{"compound": "HfRhCoGa", "space_group": "F-43m", "system": "+3.6% shear strain between [110] and [001]", "method": "PBEsol", "net magnetization [μB/atom]": 0.22}
{"compound": "Ba2UMnS6", "space_group": "Fm-3m, no. 225", "system": "+1.5% uniaxial strain along [110]", "method": "HISS", "net magnetization [μB/atom]": 0.50}
{"compound": "FeCoPt", "space_group": "P63/mmc", "system": "at 4.5 GPa", "method": "PBEsol+SOC", "net magnetization [μB/atom]": 1.60}
{"compound": "MgPt2Ni", "space_group": "P4/mmm, no. 123", "system": "spins ferromagnetic", "method": "mBEEF", "net magnetization [μB/atom]": 0.30}
{"compound": "double perovskite La2FeCoO6", "space_group": "R-3, no. 148", "system": "-1.5% uniaxial strain along [0001]", "method": "HSE06", "net magnetization [μB/atom]": 0.50}
{"compound": "Ti2CoPt2CuAl2", "space_group": "P-4m2, no. 115", "system": "+1.5% shear strain between [001] and [100]", "method": "r2SCAN", "remark": "not the ground state", "net magnetization [μB/atom]": 0.26}
{"compound": "TiNb2CrN4", "space_group": "R3m", "method": "HSE06", "net magnetization [μB/atom]": 0.34}
{"compound": "Hf4Ru3Co", "space_group": "Pmmm", "system": "+1% biaxial strain in the (001) plane", "method": "r2SCAN", "net magnetization [μB/atom]": 0.16}